Computed values

compound  system  functional  remark  result
IrO(cod)* → IrO* + cod* on the Ir(100) surface  cod: 1,5-cyclooctadiene  optB88-vdW//rev-vdW-DF2  the same calculation in rev-vdW-DF2 missed its lab check; further bonds break past the saddle  forward activation barrier from the adsorbed reactant 2.32 eV
the reaction CH3CH2OH* → CH2CH2OH* + H* on Ru(0001) precovered with 4.9 C2H5 per nm²  1.02 nm² cell  optB88-vdW//rev-vdW-DF2  the same calculation in rev-vdW-DF2 missed its lab check on clean surfaces' barriers; the layer has a lower arrangement that the search missed; the search may have missed a lower arrangement of the layer  forward activation barrier from the adsorbed reactant 1.06 eV; Ea,rev (from separately adsorbed products) 0.86 eV; ETS relative to the gas-phase reactant 0.36 eV; ΔETS relative to the clean surface (gas-phase reference for both) 0.53 eV
elementary step CCHCCCHCHCC* + * → CCCHCHCC* + CHC* on Rh(100)  -  rev-vdW-DF2  this method missed its lab check; the barrier may be too low, as DFT didn't follow the whole path  forward activation barrier from the adsorbed reactant 1.05 eV
reaction Cu(hfac)(cod)* → Cu(cod)* + hfac* on Al-terminated θ-CuAl2(001) precovered with 15.9 Al per nm²  1.83 nm² cell, cod: 1,5-cyclooctadiene, hfac: hexafluoroacetylacetonate  rev-vdW-DF2  this method missed its lab check on clean surfaces' barriers; the surface itself rearranges; the saddle has no imaginary mode on a rigid slab  forward activation barrier from the adsorbed reactant 0.18 eV
the reaction Ni(acac)2* → Ni(acac)* + acac* on Ni/Si-terminated NiSi(010) (axes b < a < c)  acac: acetylacetonate  RPBE//rev-vdW-DF2  the surface itself rearranges; the barrier may be far too high, as the path may not begin at the reactant's lowest pose; may include a sideways shift of the top layer, which this method favours  forward activation barrier from the adsorbed reactant 0.00 eV
the reaction Hf(cyclo[CCHCHCHCH])Cp(NH)Cl* → Hf(cyclo[CCHCHCHCH])CpCl* + NH* on Hf/N-terminated HfN(100)  -  rev-vdW-DF2  this method missed its lab check  forward activation barrier from the adsorbed reactant 1.58 eV
*MoOF4 → *MoF4 + *O on Mo(110) predosed with hydrogen to 10.7 atoms nm⁻²  supercell area of 1.12 nm²  r²SCAN+rVV10//rev-vdW-DF2  the same calculation in rev-vdW-DF2 missed its lab check on clean surfaces' barriers  forward activation barrier from the adsorbed reactant 0.20 eV; ETS relative to the gas-phase reactant -3.28 eV; ΔETS relative to the clean surface (gas-phase reference for both) 0.79 eV
the reaction Ta(CH3)3Cl2* → Ta(CH3)3Cl* + Cl* on Si-terminated TaSi2(10-12) precovered with 17.7 Ta per nm²  1.53 nm² cell  rev-vdW-DF2  this method missed its lab check on clean surfaces' barriers; the surface itself rearranges; it may split as it lands; the layer has a lower arrangement that the search missed; the barrier may be far too high, as the path may not begin at the reactant's lowest pose  forward activation barrier from the adsorbed reactant 0.28 eV
decomposition SiCl3CH3* → CH3* + SiCl3* on MoSi2(110) (tetragonal, Mo/Si-terminated)  -  r²SCAN+rVV10//rev-vdW-DF2  the same calculation in rev-vdW-DF2 missed its lab check; DFT didn't follow the whole path  forward activation barrier from the adsorbed reactant 1.70 eV; ETS relative to the gas-phase reactant 0.14 eV
RuF5(ads) → RuF4(ads) + F(ads) on Al-terminated RuAl(100), CH3CH(CH2)CH3-precovered at 2.8 nm⁻²  supercell area of 1.07 nm²  optB88-vdW//rev-vdW-DF2  the same calculation in rev-vdW-DF2 missed its lab check on clean surfaces' barriers; it may split as it lands  forward activation barrier from the adsorbed reactant 0.66 eV
the reaction SiCHCH2* → CH2CH* + Si* on Al/Cu-terminated η2-CuAl(001) (axes b < c < a)  -  r²SCAN+rVV10//rev-vdW-DF2  the same calculation in rev-vdW-DF2 missed its lab check  forward activation barrier from the adsorbed reactant 0.58 eV
the reaction ZrHCl3* → ZrCl3* + H* on Al-terminated D023-ZrAl3(110)  -  optB88-vdW//rev-vdW-DF2  the same calculation in rev-vdW-DF2 missed its lab check  forward activation barrier from the adsorbed reactant 0.74 eV
reaction Al(CH3CH(CH2)CH3)3* → Al(CH3CH(CH2)CH3)2* + CH3CH(CH2)CH3* on Al/Ni-terminated NiAl(110) precovered with 1.8 CH3CH(CH2)CH3 per nm²  supercell area of 1.64 nm²  rev-vdW-DF2  this method missed its lab check on clean surfaces' barriers; an adsorbed state may be short-lived  forward activation barrier from the adsorbed reactant 0.13 eV
reaction Si2Cl6* → 2 SiCl3* on Si-terminated CoSi2(111) precovered with 2.7 (EtCp) per nm²  supercell area of 1.49 nm²  optB88-vdW//rev-vdW-DF2  the same calculation in rev-vdW-DF2 missed its lab check on clean surfaces' barriers; only an estimate, as no saddle converged  forward activation barrier from the adsorbed reactant 2.55 eV; ETS relative to the gas-phase reactant 1.93 eV
CH3CH(CH3)NCHCHNC(CH3)CH3(a) → CH3C(CH3)NCHCH(a) + CH3CH(CH3)N(a) at the Al-terminated Ni2Al3(10-11) surface  -  rev-vdW-DF2  this method missed its lab check  forward activation barrier from the adsorbed reactant 1.16 eV